CaZn4Ge2 [P2/m] / DFT-r2SCAN / (ρλ)_max (worst transport axis) 18.1 ×10⁻¹⁶ Ω m²